{"compound": "gas-phase dissociation SiMe(OH)3 → SiMe(OH)2 + OH", "method": "PBE0-D3(BJ)//ωB97X-D3(BJ)", "remark": "not checked against measurements", "bond dissociation energy at 0 K [eV]": 5.57}
{"compound": "gas-phase dissociation AlMe2(OH2) → AlMe(OH2) + CH3", "method": "ωB97M-V//ωB97X-D3(BJ)", "remark": "not checked against measurements", "bond dissociation energy at 0 K [eV]": 1.98}